First-principles data

Calculations on BaScSb in I4/mmm with r2SCAN+rVV10 yield a reflection dip wavelength λ_dip of 740 nm and a reflectivity at the dip of 28 %.
Calculations on ScAgZn4 in P6/mmm, No. 191 with DFT-r2SCAN yield a reflection dip wavelength λ_dip of 500 nm and a reflectivity at the dip of 49 %.
Calculations on ZrNi4Ga2Al in R-3m, No. 166 with DFT-r2SCAN yield a reflection dip wavelength λ_dip of 420 nm and a reflectivity at the dip of 37 %.
Calculations on titanium diselenide in R-3m, No. 166 with r2SCAN+rVV10 yield a reflection dip wavelength λ_dip of 500 nm and a reflectivity at the dip of 22 %.
Calculations on Pr3Pt3Sb4 in I-43d, No. 220 with DFT-r2SCAN yield a reflection dip wavelength λ_dip of 450 nm and a reflectivity at the dip of 41 %.
With DFT-r2SCAN, we obtain for CoNi3Si8 in Pm-3m a reflection dip wavelength λ_dip of 740 nm and a reflectivity at the dip of 33 %.
With DFT-r2SCAN, we obtain for CuSnAs2 in Pmn21 a reflection dip wavelength λ_dip of 480 nm and a reflectivity at the dip of 35 %.
Calculations on La3Mg4Pd4 in Immm, No. 71 with DFT-r2SCAN yield a reflection dip wavelength λ_dip of 410 nm and a reflectivity at the dip of 46 %.
Calculations on Sr6In2N in Fm-3m, No. 225 with DFT-r2SCAN yield a reflection dip wavelength λ_dip of 480 nm and a reflectivity at the dip of 38 %.
With DFT-r2SCAN, we obtain for CaAu4Zn2Al in R-3m, No. 166 a reflection dip wavelength λ_dip of 530 nm and a reflectivity at the dip of 65 %.
With DFT-r2SCAN, we obtain for DyB2C2 in P4/mbm, No. 127 a reflection dip wavelength λ_dip of 440 nm and a reflectivity at the dip of 20 %.
With DFT-r2SCAN, we obtain for CaAuInGa in Cmc21, No. 36 a reflection dip wavelength λ_dip of 740 nm and a reflectivity at the dip of 55 %.